Formula & Symmetry & Case & Theory & Remark & Result \\
\hline
SiClBrI⁻ + Br dissociation channel of electron attachment to an isolated SiClBr2I molecule & - & - & PBE0-D3(BJ)//ωB97X-D3(BJ) & not checked against measurements & minimum energy thermochemically required for the reaction at 0 K 0.67 eV \\
splitting of a free TeO2F2 molecule into neutral TeOF2 and O fragments & - & - & PBE0-D3(BJ)//ωB97X-D3(BJ) & not checked against measurements & bond cleavage energy at 0 K 1.75 eV \\
amorphous MoO3 with 4.1 × 10¹⁴ OH/cm² (model of Mo native oxide) & - & tetrakis(dimethylamido)hafnium adsorbed on a full inhibitor layer of aniline (bound by aniline + OH* → C6H6N* + H2O; 2.7 per nm²), less one molecule per cell,, simulation cell cross-section 1.46 nm² & transition-state theory on HSE06-D3(BJ)//r²SCAN+rVV10 & not checked against measurements; one patch of a glass that a learned potential made; with estimated vibrations & kB T² d ln k_des/dT for molecular desorption at 250 °C 1.79 eV; log10 of the rate coefficient for molecular desorption in s⁻¹ at 150 °C -1.0; log10 of the rate coefficient for molecular desorption in s⁻¹ at 250 °C 3.2; log10 of the rate coefficient for molecular desorption in s⁻¹ at 350 °C 5.9 \\
clean a-InGaZnO4 slab & - & Cl atom (bonded to Zr, and to Zn of the surface) of intact adsorbed ZrCl4, adsorbed at an areal density of 0.86/nm² & r²SCAN ΔSCF on r²SCAN+rVV10 geometries & its lab check passed, but had no case like this; one small patch, and a learned potential made the glass & Cl 2p3/2 binding energy (referenced to the vacuum level of the adsorbate-free surface, calibrated to one measured line) 204.96 eV \\
substitutional Mg on Si sites at the Σ11 (113)[1-10] symmetric tilt grain boundary of fluorite-type CoSi2 & - & solute replacing Si at 1.4 Å from the GB plane, coverage of 1 atom per 0.94 nm² & r2SCAN & not checked against measurements & segregation energy relative to a substitutional site in bulk CoSi2 (negative = favorable segregation) -1.21 eV \\
gaseous ZnCl(OSiH3) & - & name: chloro(siloxo)zinc & PBE0-D3(BJ)//ωB97X-D3(BJ) & not checked against measurements & vertical ionization energy 10.50 eV; adiabatic IE 10.16 eV; vertical electron affinity EA_v 0.30 eV; EA (adiabatic) 1.07 eV; vertical photodetachment energy of the anion 2.52 eV \\
bare Ru(0001) & - & O atom (bonded to H and C) of intact adsorbed tBuCOOH, coverage 0.99 per nm² & PBEsol ΔSCF on r²SCAN+rVV10 geometries & its lab check passed, but had no case like this & EB(O 1s) (EF = 0, calibrated to one experimental line) 533.06 eV \\
Ca-doped rock-salt MgO (1 Ca replacing Mg in 16 formula units) & - & stress-free, space group Im-3m, pseudocubic axes a ≤ b ≤ c, single domain at 0 K and fixed strain & LDA & the same calculation in r2SCAN+rVV10 missed its lab check; r2SCAN+rVV10 misses the rise in permittivity seen in real (Be,Mg)O films & average static permittivity ⟨εs⟩ 10.3; static dielectric tensor component εaa 10.3; b-axis static k value 10.3; c-axis static κ 10.3 \\
ruthenium monoaluminide (RuAl) & Pm-3m, cubic & (110) biaxial tension, equal in-plane strains, zero out-of-plane normal stress & r2SCAN & run without spin, though a magnetic state lies lower at the highest stress; past the first instability in r2SCAN & lowest phonon frequency at 8% biaxial strain (small-supercell wavevectors, translational modes excluded, negative if imaginary) -1.55 THz; lowest phonon frequency at 10% biaxial strain (small-supercell wavevectors, translational modes excluded, negative if imaginary) -2.79 THz \\
insertion reaction Zn(CH3)2 + SiCl2 → Zn(SiCl2CH3)(CH3) in the gas phase & - & - & PW6B95-D3(BJ) on a saddle from the learned potential OrbMol-v2 & not checked against measurements; DFT didn't confirm this saddle & singlet TS electronic energy with respect to the isolated reactants -25.5 kJ mol⁻¹ \\
nickel monoaluminide (NiAl) & Pm-3m, cubic & vacancy-mediated Mo diffusion, on the Al sublattice, in a pair with one Al vacancy & r2SCAN & - & net Bader charge of the Mo atom in the transition state 0.75 e; local magnetic moment on Mo in the transition state 0.0 Bohr magnetons; defect relaxation volume in the saddle-point configuration -0.4 Å^3; d_min(Mo-Ni) at the TS 2.36 Å \\
bare W(110) & - & reaction MoCl5 → MoCl4* + Cl* at a full inhibitor layer of 1,2-ethanedithiol (bound by ethanedithiol → C2H4* + 2 S* + H2; 2.0 per nm²), less one molecule per cell,, 1.48 nm² cell & r²SCAN+rVV10 & not checked against measurements; the inhibitors move aside, over an unknown barrier & TS energy relative to separated reactants -5.14 eV; activation barrier relative to the adsorbed state 0.37 eV; change in transition-state energy due to the inhibitor (inhibited − uninhibited, most favorable site on each) 1.62 eV; ΔE_rxn (separated reactants → adsorbed products) -6.33 eV \\
diamond cubic elemental silicon & - & point defect Sc_i, charge 0, spin 3/2, about Td symmetry, nucleus: Si with 4 Si at 2.35 to 2.36 Å, 5.96 Å from the atom with the most spin, mean of 12 alike & r²SCAN on HSE06 geometries & the ground state is unsure; sensitive to the k-mesh; the isotropic part lacks core polarization & ²⁹Si a_iso -5.78 MHz; silicon-29 dipolar hyperfine coupling constant (A∥ − A_iso)/2 -0.21 MHz \\
amorphous HfO2 surface with an OH density of 6.7 nm⁻² & - & reaction [C6H6N]* + Hf(MeCp)2Me(OMe) → Me* + [C6H6N]Hf(MeCp)2(OMe) (Hf(MeCp)2Me(OMe) = methoxo(methyl)bis(methylcyclopentadienyl)hafnium) at a full inhibitor layer of aniline (bound by aniline + OH* → C6H6N* + H2O; 4.2 per nm²), at a gas pressure of 10 Pa, in a 1.19 nm² simulation cell & transition-state theory on HSE06-D3(BJ)//r²SCAN+rVV10 & not checked against measurements; a higher saddle may lie on the way; from a constrained structure, not a true saddle; one patch of a glass that a learned potential made; with estimated vibrations & log10 of the site-normalised net rate (s⁻¹) at 150 °C, parallel reactions not considered -26.1; log10 of the site-normalised net rate (s⁻¹) at 250 °C, parallel reactions not considered -21.9; log10 of the site-normalised net rate (s⁻¹) at 350 °C, parallel reactions not considered -19.1 \\
dissociation of adsorbed HBr into adsorbed Br and H on Mo(321) & - & - & r²SCAN+rVV10//rev-vdW-DF2 & the same calculation in rev-vdW-DF2 missed its lab check; the saddle is mainly another motion than the bond's breaking & activation barrier relative to the adsorbed reactant 0.08 eV; TS energy vs. gas-phase reactant -0.61 eV \\
zinc-blende ZnSe & F-43m & O on Se's site, with the pure elements as reservoirs & r²SCAN with HSE06 band edges & not checked against measurements & formation energy with the Fermi level at midgap -0.47 eV; energetically most favorable charge state, Fermi level halfway between VBM and CBM 0.00 e \\
gaseous TiCl4(CO) & - & name: carbonyltetrachlorotitanium & B2GP-PLYP-D3(BJ)//ωB97X-D3(BJ) & not checked against measurements & vertical ionization energy 11.34 eV; adiabatic IE 10.38 eV; vertical electron affinity EA_v 2.14 eV; EA (adiabatic) 2.73 eV; vertical photodetachment energy of the anion 3.10 eV \\
amorphous-phase GeS2 & - & reaction Ge-S + HF → Ge-F + H-S of one molecule with one Ge-S bond, one site chosen for a low-lying TS, d(Ge–S) = 2.35 Å, ∠Ge–S–Ge = 83°, 2 S on the attacked Ge, 2 Ge on the leaving S & PBE0-D3(BJ) on r²SCAN+rVV10 geometries & a learned potential made the glass; the attacked bond doesn't fully break & calculated supercell bandgap at the Γ point in the transition state 3.35 eV; calculated Γ-point electronic gap of the cell in the reaction's final state 3.36 eV \\
one Cu atom on substrate-free monolayer 1H-MoTe2 with an isolated O_Te point defect in the top Te sublayer & - & where the adatom comes to rest after approaching the upper face & r²SCAN+rVV10 & this method missed its lab check & atom height above the monolayer mid-plane 2.57 Å \\
transition state of the gas-phase reaction Ru(C2H5)Cp(CO) + SiH3OH → RuH(OSiH3)(C2H5)Cp(CO) & - & singlet path; second reactant: a molecular model of a lone silanol, in its smallest model; surface modeled: silica & ωB97X-D3(BJ) & - & imaginary frequency magnitude 1102 1/cm; Hirshfeld partial charge summed over the first reactant's atoms 0.27 e \\
amorphous indium gallium zinc oxide with an atomic ratio of In:Ga:Zn = 2:2:1 & - & O atom (bonded to 1 In, 1 Ga and 1 Zn at 1.86 to 2.12 Å), melt-quench model no. 7, without defects & LAK on r²SCAN geometries & such values missed their lab check; a learned potential made the glass & C_Q(¹⁷O) 3.75 MHz \\
the coincidence interface of Cu(111) with β-Si3N4(0001) & - & matched at 9:1 surface cells, rotated by 0°, Si3N4 strained by -0.3% and -0.3% & RPBE & the same calculation in r2SCAN missed its lab check; an idealized interface & W_adh 1.39 J m⁻²; W_sep (each side retains its interfacial atoms) 1.83 J m⁻² \\
amorphous indium gallium zinc oxide with an atomic ratio of In:Ga:Zn = 4:2:3 & - & O atom (bonded to 3 In; 3.66 Å from the defect) at interstitial H (charge -1; as a hydroxyl; nearest metals Ga at 2.2 Å, Zn at 2.2 Å, Ga at 2.5 Å, Zn at 2.6 Å and In at 3.1 Å) & r2SCAN & such values missed their lab check; a learned potential made the glass; metals trap two of the electrons, and in HSE06 such forms are almost never as stable as charge +1; includes a lasting rearrangement of the glass & C_Q(¹⁷O) 5.21 MHz; asymmetry parameter of the nuclear quadrupole interaction 0.34 \\
OH-terminated amorphous SiO2 (4.1 OH nm⁻²) & - & C atom (in C6H15O3Si; bonded to 2 H, O and C; one of 3 alike) of the adsorbed product of the step O-H* + Si(OEt)4 → O-Si(OEt)3* + EtOH, adsorbed at an areal density of 0.69/nm² & PBEsol ΔSCF on r²SCAN+rVV10 geometries & its lab check passed, but had no case like this; one small patch, and a learned potential made the glass; the surface is metastable, as it has a lower form; the product may have lower forms & C 1s binding energy (referenced to the vacuum level of the adsorbate-free surface, calibrated to one measured line) 291.98 eV \\
reaction Ta(CH3)3Cl2(g) + Si2Cl6(g) + 11/2 H2(g) → TaSi2(s) + 3 CH4(g) + 8 HCl(g) & - & - & ωB97M-V with measured sublimation enthalpies and rev-vdW-DF2's formation energy of the solid & this method missed its lab check & 298 K reaction enthalpy 1.85 eV \\
polar Pca2₁ Hf0.5Zr0.5O2 containing Al on 6.25% of cation sites together with compensating O-site vacancies on 1.56% of O sites & - & coherent with the (001) plane of the polar phase at +2% biaxial strain, in its own most stable orientation, one SQS supercell (Hf15Zr15Al2O63) & r2SCAN & not checked against measurements & shortest edge length of the pseudo-cubic unit cell 4.979 Å; intermediate pseudocubic lattice constant 5.131 Å; longest pseudocubic lattice parameter 5.366 Å \\
I/Cu(110) with 8.4 I atoms nm⁻² adsorbed on the originally clean surface & - & 0.72 nm^2 surface supercell & r²SCAN+rVV10 & a rebuilt layer, which a real surface needn't reach & nbb,broken per simulation cell 10 \\
a-In-Zn-O (cation ratio In:Zn = 2:1) & - & O atom (bonded to 3 In and 1 Zn; to 4 In without the defect; 3.62 Å from the defect) at interstitial H (charge +1; as a hydroxyl; nearest metals Zn at 2.4 Å, In at 2.7 Å, In at 2.7 Å, Zn at 2.8 Å and In at 2.9 Å) & r2SCAN & such values missed their lab check; a learned potential made the glass; includes a lasting rearrangement of the glass & C_Q(¹⁷O) -1.25 MHz; asymmetry parameter of the nuclear quadrupole interaction 0.81 \\
gaseous IrMe2 & - & name: dimethyliridium & ωB97X-D3(BJ) & - & centre-to-ligand Ir–C distance 1.982 Å; angle C-Ir-C 119 ° \\
the gas-phase dissociation SiH3(hmds)⁺ → SiH2(hmds)⁺ + H & - & hmds: bis(trimethylsilyl)amido & ωB97M-V//ωB97X-D3(BJ) & not checked against measurements & 0 K dissociation energy 1.47 eV \\
gallium(III) arsenide (GaAs) & F-43m, cubic & (111) coherent twin boundary, rotation twin, with 10×10²⁰ conduction electrons per cubic centimetre & HSE06 on r²SCAN geometries & not checked against measurements; the cell has little or no gap & fault energy per unit area 14.2 mJ/m² \\
gallium(III) nitride (GaN) & P63mc, hexagonal & intrinsic I1 fault on the (0001) plane, ε∥ = −2% (biaxial, in-plane, tension positive) & LDA on r²SCAN geometries & not checked against measurements & fault energy per unit area 17.8 mJ/m² \\